DFT results

[B3LYP-D4/C-PCM with 12 explicit outer waters] aqueous [Mn(C3H4N2)2(H2O)4]²⁺, octahedral, sextet, ligand bound by 2 ring N, protonated at ring N ×2; ligand, in any protonation state: imidazole: mean bond length from Mn to the ligand's ring N = 2.216 Å, mean bond length from Mn to water = 2.251 Å, number of hydrogen bonds donated to the outer waters = 7, number of hydrogen bonds accepted from the outer waters = 2